Simulation summary

AgSb3 (space group R-3m, no. 166) / r²SCAN+rVV10 / enthalpy of formation 0.11 eV/atom
Cu2SiTe3 (space group Cmc21) / HSE06 / computed lowest direct bandgap 1.36 eV
ScHf2Sn (space group P4/mmm, no. 123) / r2SCAN / magnetic moment per atom 0.00 μB/atom
samarium pyrogermanate (space group C2/m, no. 12) / HSE06 (remark: 4f moments left out) / magnetic moment per atom 0.00 μB/atom
monoclinic barium orthotitanate / HSE06, of the electrons alone, at long wavelengths / birefringence 0.042 / optical refractive index 1.862; vs experimental value: refractive index 1.954 (at 589 nm, greatest principal value)
TaVB3 (space group Cmcm, no. 63) / r2SCAN / magnetic moment per atom 0.00 μB/atom
Sc3IrO(0 1 0) (space group Cmcm, no. 63) / r2SCAN / work function 3.42 eV
CaMoF6 (space group R-3, no. 148) / r²SCAN+U / atomic volume 16.3 Å³ per atom
Na2Y2O(BO3)2 (space group P21/c, no. 14) / Boltzmann equation in r²SCAN / ratio of coherence conductivity κ_c to total lattice thermal conductivity κ_L at 300 K (BTE with the r2SCAN functional) 43.11 % / r2SCAN BTE phonon thermal conductivity κ_ph in the direction of poorest heat conduction at 300 K 1.21 W m⁻¹ K⁻¹ / r2SCAN BTE mode-averaged phonon linewidth normalized by frequency at 300 K 3.80 %
β-nickel oxalate / r²SCAN+U / phonon mean free path at 50% cumulative lattice thermal conductivity at 300 K (BTE, r2SCAN+U) 22.1 nm / relative weight of four-phonon processes in the scattering of heat-conducting phonons at 300 K (r2SCAN+U Boltzmann transport) 11.0 %
Sc3GeN2 (space group C2/m, no. 12) / HSE06 / computed bandgap energy 0.00 eV
strontium indate (space group Pnma, no. 62) / phonons at Γ and the response to a field (r²SCAN) / zero-frequency dielectric constant ε(0) given to AMSET 13.3 / polar phonon effective energy ħω_eff 63 meV
ScNbNi2Pb2 (space group R3m) / AMSET without the carriers' screening of phonons (r²SCAN's bands fitted to HSE06's, with spin-orbit coupling) / AMSET-calculated hole mobility μ_h at 600 K 39 cm²/Vs / AMSET power factor S²σ at optimal hole doping at 600 K 52.2 μW/(cm K²) / S (AMSET, p = 10¹⁹ cm⁻³, T = 600 K) 375 μV/K / dimensionless figure of merit at 600 K, optimized over hole concentration, for an assumed phonon thermal conductivity 1.40 / hole drift mobility along the second-best axis at T = 600 K from AMSET 56 cm²/Vs / polar optical phonon scattering rate of holes in the pure crystal at 600 K 33.2 per ps
B20 chromium monosilicide(1 0 0) / r2SCAN / E_surf 1.91 J/m²
Ag2TcCl6 (space group R-3, no. 148) / r²SCAN+rVV10 / atomic volume 22.4 Å³ per atom
Mg2PbN (space group P63/mmc, no. 194) / r2SCAN / magnetic moment per atom 0.00 μB/atom
RbErZnSe3 (space group Cmcm, no. 63), temperature: 300, mass of: Rb, mass: 7.0 / Boltzmann equation in the hybrid HSE06, with Rb's mass set to 7 / wave-like tunneling fraction of κ_L at 300 K from the HSE06 Boltzmann transport equation with one element's atomic mass altered 5.41 % / 4ph share of the total scattering rate of heat-carrying phonons at 300 K (HSE06 phonon BTE, mass substitution on one element) 12.2 % / phonon mean free path at 50% cumulative lattice thermal conductivity at 300 K (BTE, HSE06, one element's mass changed) 24.3 nm / HSE06 phonon BTE thermal conductivity in the a direction at 300 K with a modified mass for one atomic species 3.35 W m⁻¹ K⁻¹ / lattice thermal conductivity along the b axis at 300 K from the Boltzmann transport equation in HSE06 with the atomic mass of one element changed 0.46 W m⁻¹ K⁻¹ / κ_lat,c (300 K, BTE, HSE06, mass substitution on one element) 2.32 W m⁻¹ K⁻¹
2H-WTe2 (space group P63/mmc) / Boltzmann equation in r²SCAN+D4 / ratio of coherence conductivity κ_c to total lattice thermal conductivity κ_L at 300 K (BTE with the r2SCAN functional) 0.00 % / mean κ_lat at T = 300 K obtained by solving the phonon Boltzmann equation with r2SCAN force constants 16.45 W m⁻¹ K⁻¹ / r2SCAN+vdW average phonon linewidth-to-frequency ratio at 300 K 0.4 % / vdW-corrected r2SCAN phonon thermal conductivity κ_ph in the direction of poorest heat conduction at 300 K 1.50 W m⁻¹ K⁻¹ / max/min LTC anisotropy at 300 K (DFT-r2SCAN + BTE) 15.94
Y3ScO6 (space group Ia-3, no. 206) / r2SCAN / κ_lat along the a axis at 300 K from the phonon Boltzmann equation in r2SCAN 8.89 W m⁻¹ K⁻¹ / r2SCAN lattice thermal conductivity κ_L in the b direction at 300 K from the phonon Boltzmann equation 8.89 W m⁻¹ K⁻¹ / c-axis lattice thermal conductivity at 300 K from the Boltzmann transport equation with r2SCAN 8.89 W m⁻¹ K⁻¹ / Λ at κ_cum/κ_L = 0.5 (r2SCAN phonon BTE, 300 K) 70.8 nm / mean κ_lat at 300 K with no phonon–isotope scattering (r2SCAN phonon BTE) 8.90 W m⁻¹ K⁻¹ / four-phonon (4ph) share of scattering among the phonons responsible for heat transport at 300 K from the Peierls–Boltzmann equation in r2SCAN 2.0 %
Zn2Ge3O8 (space group C2/m, no. 12), temperature: 300 / Boltzmann equation in r²SCAN / isotropic average of the lattice thermal conductivity at 300 K at the r2SCAN level 14.0 W m⁻¹ K⁻¹ / r2SCAN BTE phonon thermal conductivity κ_ph in the direction of poorest heat conduction at 300 K 11.05 W m⁻¹ K⁻¹ / max/min LTC anisotropy at 300 K (DFT-r2SCAN + BTE) 1.54 / r2SCAN BTE mode-averaged phonon linewidth normalized by frequency at 300 K 1.70 % / ratio of coherence conductivity κ_c to total lattice thermal conductivity κ_L at 300 K (BTE with the r2SCAN functional) 2.57 %
Sr2SbH(1 0 0) (space group P4/nmm, no. 129) / r²SCAN+rVV10 / E_surf 0.73 J/m²
K4CdP2 (space group R-3m, no. 166) / HSE06 / computed lowest direct bandgap 1.54 eV / computed band gap including spin-orbit coupling 1.44 eV / crystallographic density D_x 2.15 g/cm3 / decomposition energy (negative if stable) -72 meV/atom
Y4NiGa3 (space group Pmm2, no. 25) / r2SCAN / atomic volume 23.0 Å³ per atom
GdAgTe2 (space group P-421m, no. 113), temperature: 300 / r2SCAN (remark: without scattering by spins) / lattice thermal conductivity along the most conductive direction at 300 K (BTE, r2SCAN) 0.98 W m⁻¹ K⁻¹ / mean κ_lat at 300 K with no phonon–isotope scattering (r2SCAN phonon BTE) 0.98 W m⁻¹ K⁻¹ / κ_lat along the a axis at 300 K from the phonon Boltzmann equation in r2SCAN 0.98 W m⁻¹ K⁻¹ / r2SCAN lattice thermal conductivity κ_L in the b direction at 300 K from the phonon Boltzmann equation 0.98 W m⁻¹ K⁻¹ / c-axis lattice thermal conductivity at 300 K from the Boltzmann transport equation with r2SCAN 0.98 W m⁻¹ K⁻¹
normal spinel magnesium aluminate / r²SCAN+U / magnetic moment per atom 0.00 μB/atom
Ag2GaAlS4 (space group I-4) / r2SCAN / computed bandgap energy 2.04 eV
TlIBr2 (space group R-3m, no. 166) / G0W0 with spin-orbit coupling / computed bandgap energy 3.07 eV
Ca3BN3 (space group P4/mmm, no. 123) / HSE06 / κ_ph(300 K) along a from HSE06 Boltzmann transport calculations 11.88 W m⁻¹ K⁻¹ / lattice thermal conductivity along the b axis at 300 K from the Boltzmann transport equation with HSE06 11.88 W m⁻¹ K⁻¹ / HSE06 lattice thermal conductivity κ_lat in the c direction at 300 K from the phonon Boltzmann equation 4.16 W m⁻¹ K⁻¹ / MFP below which phonons contribute 50% of κ_lat at 300 K (HSE06, BTE) 16.4 nm / HSE06-BTE average κ_lat at 300 K with no isotope scattering 9.50 W m⁻¹ K⁻¹ / fraction of the scattering of heat-carrying phonons arising from four-phonon (4ph) processes in an HSE06 Boltzmann transport calculation at 300 K 17.9 %
ordered Mg0.75Hg0.25Te (space group I-42m, no. 121), temperature: 600, bands: hse06, carriers: electrons, doping: 19 / perturbation theory (r²SCAN) / optical dielectric constant (AMSET input) 6.1
beta-V3S / r2SCAN / incompressibility 215 GPa
MnVO4 (space group Imma, no. 74) / r²SCAN+U+rVV10 (remark: without scattering by spins) / a-axis lattice thermal conductivity κ_lat at 300 K (r2SCAN+U, phonon BTE) 20.63 W m⁻¹ K⁻¹ / r2SCAN+U phonon thermal conductivity in the b direction at 300 K from the Boltzmann transport equation 16.65 W m⁻¹ K⁻¹ / phonon thermal conductivity in the c direction at 300 K from the BTE with r2SCAN+U force constants 5.57 W m⁻¹ K⁻¹ / directionally averaged isotopically pure lattice thermal conductivity κ_lat at 300 K from the Boltzmann transport equation with r²SCAN+U 14.30 W m⁻¹ K⁻¹ / maximum directional κ_L at 300 K from the r2SCAN+U phonon Boltzmann transport equation 20.63 W m⁻¹ K⁻¹
Ra3GaSbO7 (space group I4mm, no. 107) / HSE06 with spin-orbit coupling / offset of the smallest direct gap above the band gap from the HSE06 hybrid functional with spin-orbit interaction 0.13 eV